Calculated properties

SevenNet-0 (machine-learned potential) gives ZnCd2Se2Te (space group I-4m2) a lowest optical phonon at the zone centre (negative if imaginary) of 38.10 cm⁻¹.